Computed values

| formula | space group | system | functional | remark | result |
|---|---|---|---|---|---|
| cubic Co7Ga | Fm-3m | silicon incorporated on the gallium sublattice, on 1 of 4 sublattice sites | r2SCAN+rVV10 | doubtful | total spin magnetic moment of the cell 46.78 Bohr magnetons |
| cubic Al2FeMn (110) surface | Fm-3m | d_slab = 4.1 Å | PBEsol | - | work function 4.57 eV |
| monoclinic Al2In2N8ScY3 | P2/m | - | PBEsol | - | G_H 63.79 GPa; VRH Young's modulus 172.0 GPa; Poisson's ratio (Voigt–Reuss–Hill average) 0.348; v_L (polycrystal) 6.710 km/s; v_t (polycrystal) 3.238 km/s; Debye temperature derived from elastic moduli 472.4 K |
| Ti2SiGe3 | C222 | neutral Si vacancy, 36-atom cell | LDA | - | electronic density of states near the Fermi level (within about 0.4 eV) 0.490 states/eV per atom |
| orthorhombic MoPd2 (100) surface | Cmcm | d_slab = 12.3 Å | PBEsol | - | surface formation energy 2.56 J/m^2 |
| In3Ga2P5 | Imm2 | (010) surface, 10.1 Å film | WC | doubtful: it includes the strain energy of another functional's geometry | surface formation energy 0.73 J/m^2 |
| tetragonal CuMn2S4 | I41/amd | germanium incorporated on the manganese sublattice, on 1 of 8 sublattice sites | PBEsol | - | electronic density of states near the Fermi level (within about 0.4 eV) 0.425 states/eV per atom; spin polarisation near the Fermi level -64.86 %; total spin magnetic moment of the cell 16.98 Bohr magnetons; maximum site-projected spin moment 2.404 Bohr magnetons |
| LaCu3Ge2 | P63/mmc | (10-10) surface, 10.6 Å film | LDA | doubtful: it includes the strain energy of another functional's geometry | surface formation energy 1.61 J/m^2 |
| monoclinic CaO4Y | Cm | - | r2SCAN | - | atomic volume 13.5 Å³ per atom |
| trigonal Ca4LaSr2 (11-20) surface | P3m1 | d_slab = 5.8 Å | HSE06 | - | calculated E_g 0.00 eV |
| monoclinic Ag6MgPd2 (001) surface | C2/m | d_slab = 18.0 Å | r2SCAN | - | mean nearest-neighbour distance 2.795 angstrom; separation of the film's two opposite outermost atomic planes 16.17 angstrom; minimum interatomic distance 2.722 angstrom |
| Sr2Ag2In | C2/c | - | PBEsol | - | atomic volume 27.3 Å³ per atom |
| tetragonal BaPt4Si4 (100) surface | I4/m | d_slab = 8.4 Å | HSE06 | doubtful: it includes the strain energy of another functional's geometry | surface formation energy 1.30 J/m^2 |
| hexagonal Al2CaPd4Y | P-6m2 | - | OFR2 | - | electronic density of states near the Fermi level (within about 0.4 eV) 0.497 states/eV per atom |
| CaAlSi | I41md | - | SevenNet-0 (machine-learned potential) | - | atomic volume 22.2 Å³ per atom |
| tetragonal GeTiZr (001) surface | I4/mmm | d_slab = 22.3 Å | HISS | - | work function 3.31 eV |
| monoclinic SiS2 (silicon disulfide) | P21/c | antimony incorporated on the silicon sublattice, on 1 of 12 sublattice sites | r2SCAN+D4 | - | total spin magnetic moment of the cell 1 Bohr magnetons; maximum site-projected spin moment 0.201 Bohr magnetons |
| tetragonal PdTi4 (001) surface | I4/mmm | d_slab = 8.5 Å | MS-PBEl | doubtful: it includes the strain energy of another functional's geometry | surface formation energy 1.63 J/m^2 |
| monoclinic CdGa2GeO6 | C2/c | - | HSE06 | doubtful | directional harmonic mean hole mass ⟨1/m_h*⟩⁻¹ 8.674 m_e |
| rhombohedral Al3Cu | R-3m | - | r2SCAN | - | lattice parameter a 2.798 angstrom; length of lattice vector c 51.93 angstrom; calculated density 4.090 g/cc; mean nearest-neighbour distance 2.660 angstrom; minimum interatomic distance 2.574 angstrom |
| Au4BiPd4 | - | film with its surfaces parallel to the (100) planes, thickness: approx. 9 Å, indexing: ordered cell | HISS | - | calculated E_g 0.00 eV |
| Ag5Cu | Amm2 | (010) surface, 7.0 Å film | PET-OMAD-S (machine-learned potential) | - | surface formation energy 1.24 J/m^2 |
| tetragonal CoSiY (100) surface | P4/nmm | d_slab = 7.8 Å | r2SCAN | - | work function 3.37 eV |
| Hf3SnS8 | P2/m | - | rVV10 | - | calculated largest eigenvalue gap in the neighborhood of the Fermi level 0.357 eV; calculated E_LUMO − E_HOMO 0.357 eV |